Computed values

The (010) surface of WSiGe in Cmmm (15.9 Å film) was studied in LDA, where its mean nearest-neighbour (NN) spacing equals 2.572 angstrom, its slab thickness d between the centres of the outermost atoms equals 15.13 angstrom and its minimum nearest-neighbour distance equals 2.401 angstrom. Within LDA, an atomically thin sheet of B2CSe in R3m, no. 160 (3-layer) (remark: doubtful) is found to have an electron affinity of 3.8 eV.